{"formula": "Y2NiGeO6", "sg": "No. 14", "xc": "r²SCAN+U shifted to the HSE06 gap", "589 nm index of refraction with vibration direction nearly normal to (001)": 2.00, "n(589 nm) at 10° from the a axis": 2.03, "refractive index for 589 nm light polarised at an angle of 9° to the b-axis": 2.03}
{"formula": "RbHgCrF6", "sg": "No. 149", "xc": "r²SCAN+U shifted to the HSE06 gap", "real part of the refractive index at 589 nm with the electric field perpendicular to c": 1.53, "index of refraction along c at a wavelength of 589 nm": 1.47}
{"formula": "Li5BiS4", "sg": "No. 71", "xc": "r²SCAN shifted to the HSE06 gap with spin–orbit coupling", "refractive index n along [100] at λ = 589 nm": 3.03, "index of refraction along b at a wavelength of 589 nm": 3.18, "index of refraction along c at a wavelength of 589 nm": 2.74}
{"formula": "Cs2(PF6)F2", "sg": "No. 12", "xc": "r²SCAN shifted to the HSE06 gap", "index of refraction along b at a wavelength of 589 nm": 1.35, "n(589 nm) at 20° from the a axis": 1.35, "589 nm refractive index for polarization 43° off the c-axis": 1.49}
{"formula": "C16H12ClNOS", "sg": "No. 2", "xc": "r²SCAN+rVV10 shifted to the HSE06 gap", "refractive index for 589 nm light polarised at an angle of 37° to the b-axis": 1.66, "n(589 nm) at 40° from the a axis": 1.92, "589 nm refractive index for polarization 19° off the c-axis": 2.04}
{"formula": "KPbMoF6", "sg": "P-31c", "xc": "r²SCAN+U shifted to the HSE06 gap", "real part of the refractive index at 589 nm with the electric field perpendicular to c": 1.65, "index of refraction along c at a wavelength of 589 nm": 1.59}
{"formula": "Ag2CdSnSe2S2", "sg": "No. 5", "xc": "r²SCAN+rVV10 shifted to the HSE06 gap", "index of refraction along b at a wavelength of 589 nm": 2.72, "589 nm refractive index for polarization 9° off the c-axis": 2.73, "RI at 589 nm (almost normal to the bc plane)": 2.99}
{"formula": "Ca2PN3", "sg": "No. 64", "xc": "r²SCAN shifted to the HSE06 gap", "refractive index n along [100] at λ = 589 nm": 2.14, "index of refraction along b at a wavelength of 589 nm": 2.22, "index of refraction along c at a wavelength of 589 nm": 2.21}
{"formula": "PuMoF6", "sg": "C2/m", "xc": "r²SCAN+U shifted to the HSE06 gap", "n(589 nm) at 25° from the a axis": 1.61, "index of refraction along b at a wavelength of 589 nm": 1.63, "589 nm refractive index for polarization 44° off the c-axis": 1.67}
{"formula": "BaNbF7", "sg": "No. 11", "xc": "r²SCAN shifted to the HSE06 gap", "n(589 nm) at 7° from the a axis": 1.60, "index of refraction along b at a wavelength of 589 nm": 1.60, "589 nm index of refraction with vibration direction nearly normal to (001)": 1.61}
{"formula": "CuIn5Se8", "sg": "P-42m", "xc": "r²SCAN+rVV10 shifted to the HSE06 gap", "real part of the refractive index at 589 nm with the electric field perpendicular to c": 2.91, "index of refraction along c at a wavelength of 589 nm": 3.08}
{"formula": "Ba3CaPa2O9", "sg": "No. 164", "xc": "r²SCAN shifted to the HSE06 gap with spin–orbit coupling", "real part of the refractive index at 589 nm with the electric field perpendicular to c": 1.95, "index of refraction along c at a wavelength of 589 nm": 1.96}